Computed values

Nickel replacing copper in CuCrS2 (copper chromium disulfide) (space group No. 160) (sublattice concentration 1/7) was studied in PBE, where its net spin magnetisation per cell equals 20 μB and its largest on-site spin moment equals 3.180 μB.
A neutral niobium monovacancy in B1 columbium carbide (supercell of 32 atoms, under niobium-rich conditions) was studied in rev-vdW-DF2 (remark: doubtful: it includes the strain energy of another functional's geometry), where its defect formation energy equals 5.00 eV.
Within r2SCAN, a neutral N vacancy in Nb5CN4 (space group I4/m) (30-atom cell) is found to have a density of states N(E) averaged over approximately E_F ± 0.4 eV of 0.372 states/eV per atom.
CoNi6 (space group C2/m) was studied in vdW-DF, where its density of states N(E) averaged over approximately E_F ± 0.2 eV equals 1.306 states/eV per atom, its spin polarization near E_F equals -76.27 % and its largest on-site spin moment equals 1.650 μB.